Computed values

We ran PBEsol on MAX-phase Ti<sub>2</sub>CGe (uniaxially strained by -2.25% along [0001], zero transverse strain) (remark: doubtful) and found that its N(E<sub>F</sub>) is 0.385 states/eV per atom. We ran PBE on F3 Nb1 Rb1 [Pm-3m] and found that its V/N is 16.7 Å3/atom. We ran r²SCAN+SOC on ThP2 [P4/nmm] (on the lattice of ThAs2) and found that its computed band gap is 0.00 eV. We ran HSE06 on HfTiS4 [P-3m1] (-1% biaxial strain in the (0001) plane) and found that its computed band gap is 1.00 eV. We ran PBEsol on Cs1 In1 Nb2 O7 [P4/mmm] (constrained to the CsLaNb<sub>2</sub>O<sub>7</sub> lattice) and found that its nearest-neighbor distance averaged over all atoms is 2.100 Å and its mean distance between the indium site and the 12 closest atoms is 2.654 Å. We ran PBEsol on a freestanding sheet of ordered WSe<sub>0.5</sub>Te<sub>1.5</sub> (in-plane ε<sub>xx</sub> = ε<sub>yy</sub> = +0.75%) and found that its energy difference ΔE with respect to the unstrained lattice is 1.458 meV/atom and its mean normal membrane stress (tension positive) is 1.041 N/m. When alpha-Ti [P63/mmc] (-1.6% biaxial strain in the (0001) plane) is calculated with vdW-DF-C09, the lowest optical phonon frequency at Γ (imaginary shown as negative) is 122.3 cm⁻¹. When F5 Li2 Ni1 [C2/c] is calculated with PBE+U, the lattice parameter along the a axis is 10.04 Å, the lattice constant b is 4.933 Å, the c is 7.252 Å and the lattice parameter β (conventional cell) is 112.7 deg. When B20 RuGe [P2<sub>1</sub>3] (1.5 GPa) is calculated with r²SCAN, the melting temperature T<sub>m</sub> is 1656 K. In experiments on RuGe (P213) at ambient pressure, the melting point is 1500 °C (approximate). When O3-KCrS<sub>2</sub> is calculated with PBEsol, the incompressibility is 62 GPa. We ran PBE+D3(BJ) on Cl4 I4 Sb1 V1 [Pmmm] (shear strain of +3% between the [100] and [001] directions) and found that its D(E) averaged from about 0.2 eV below to about 0.2 eV above E<sub>F</sub> is 0.386 states/eV per atom, its spin polarisation in the vicinity of the Fermi level is 34.36 %, its largest atomic spin magnetic moment is 1.046 Bohr magnetons, its energy difference ΔE with respect to the unstrained lattice is 0.987 meV/atom and its shear stress σ<sub>s</sub> is 0.353 GPa. When Hf1 Se4 Sn1 [Pmn2<sub>1</sub>] (20 GPa) is calculated with PBE, the V/N is 20.9 Å3/atom.